Compound; Theory; Result
In₀.₃₇₅Ga₀.₆₂₅As₀.₅₆₂₅Sb₀.₄₃₇₅/InAs heterojunction on InAs(001); HSE06 with spin–orbit coupling; "conduction band offset of the second layer with respect to the first layer -0.335 eV; valence band offset of the first layer with respect to the second layer 0.373 eV; calculated Eg(first layer) 0.261 eV; calculated Eg(second layer) 0.300 eV"
Pm-3m ScRh3(110) on P63/mmc BN(0001); r²SCAN+rVV10; "smallest cross-interface atomic separation 2.31 Å; interface dipole barrier 1.05 eV"